{"formula": "Ce2CuAgO2S2", "sg": "P21/m", "xc": "DFT-r2SCAN", "magnetic moment [μB per atom]": 0.22}
{"formula": "Fe6Pd5Ni", "sg": "Immm", "xc": "mBEEF", "magnetic moment [μB per atom]": 1.75}
{"formula": "Ti8Co7Ir", "sg": "I4/mmm", "xc": "DFT-PBEsol", "magnetic moment [μB per atom]": 0.36}
{"formula": "KCrTeO6", "sg": "P312", "case": "at 5 GPa", "xc": "DFT-r2SCAN", "magnetic moment [μB per atom]": 0.11}
{"formula": "Fe3Pd5", "sg": "Cmmm", "case": "spins alternating (100) planes", "xc": "DFT-PBEsol", "magnetic moment [μB per atom]": 0.00}
{"formula": "CaVSe3", "sg": "Pnma", "xc": "OFR2", "magnetic moment [μB per atom]": 0.20}
{"formula": "Ni2In-type MnFeGe", "sg": "P63/mmc", "case": "+1% uniaxial strain along [1-100]", "xc": "DFT-PBEsol", "magnetic moment [μB per atom]": 0.90}
{"formula": "Gd2CN2O2", "sg": "P-3m1", "case": "-1.6% biaxial strain in the (0001) plane", "xc": "DFT-r2SCAN", "magnetic moment [μB per atom]": 2.00}